Calculated properties

* Ga3O4 (space group C2/m): r²SCAN net magnetic moment 0.0 μB per atom
* Ta10Sb5As2Te (space group Pm): rev-vdW-DF2 net magnetic moment 0.0 μB per atom
* La3SbO3 (space group Fmmm): r²SCAN net magnetic moment 0.0 μB per atom
* K2BaBi2 (space group R-3m): r2SCAN+rVV10 net magnetic moment 0.0 μB per atom
* CaTiO3 (space group Pbcm): r2SCANh net magnetic moment 0.0 μB per atom
* Ra2LuTaO6 (space group Fm-3m): PBE0 net magnetic moment 0.0 μB per atom
* Ta10Co10AlGe9 (space group P-4): r²SCAN net magnetic moment 0.0 μB per atom
* LiCu12Al16 (space group I-43m): r²SCAN net magnetic moment 0.0 μB per atom
* Y2Sc4SiS5 (space group Cmmm): r²SCAN net magnetic moment 0.0 μB per atom
* BaLa2TiO6 (space group Pc): r²SCAN net magnetic moment 0.0 μB per atom
* SnV2O7 (space group Pa-3): r²SCAN net magnetic moment 0.0 μB per atom
* Cs2PbSnBi2 (space group Pnma): r²SCAN net magnetic moment 0.0 μB per atom
* SrPbCu4O4 (space group P-1): r2SCAN+U net magnetic moment 0.0 μB per atom
* Sr8Zr3TiGe4O24 (space group Pm-3m): r²SCAN net magnetic moment 0.0 μB per atom
* Sc2PS (space group P4/mmm): r²SCAN net magnetic moment 0.0 μB per atom
* In2Se3 (space group P63mc): r2SCAN+rVV10 net magnetic moment 0.0 μB per atom
* HfWRe2N6 (space group C2221): r²SCAN net magnetic moment 0.0 μB per atom
* CeZr7O16 (space group P-4m2): r²SCAN net magnetic moment 0.0 μB per atom
* CuHg2GaTe4 (space group P-42m): r2SCAN+rVV10 net magnetic moment 0.0 μB per atom
* MoFe2B2 (space group P4/mbm): r²SCAN net magnetic moment 0.0 μB per atom
* SrHfV2MoO11 (space group Cc): r²SCAN net magnetic moment 0.0 μB per atom
* In3Se4 (space group R-3m): r2SCAN+rVV10 net magnetic moment 0.0 μB per atom
* CsMgInS3 (space group Cmcm): vdW-DF3-opt2 net magnetic moment 0.0 μB per atom
* CuZnTa2O7 (space group Pca21): r2SCAN+U net magnetic moment 0.0 μB per atom
* Rb2ZrAs2 (space group Ibam): r²SCAN net magnetic moment 0.0 μB per atom
* LiBiO2 (space group P21/c): r2SCAN+rVV10 net magnetic moment 0.0 μB per atom
* Ba4Bi3HgO12 (space group I41/a): r2SCAN+rVV10 net magnetic moment 0.0 μB per atom
* MnMoO4 (space group Cm): HSE06 net magnetic moment 0.0 μB per atom
* Zr4B2C2O (space group P-3m1): PBEsol net magnetic moment 0.0 μB per atom
* ZnAl2SnAs4 (space group I-4): r²SCAN net magnetic moment 0.0 μB per atom
* Mn2Sb2O7 (space group P31): r2SCAN+U (remark: the magnetic order is undecided) net magnetic moment 0.0 μB per atom
* Li3Hf5Co3Ni2Ge5 (space group C2): r2SCAN+rVV10 net magnetic moment 0.0 μB per atom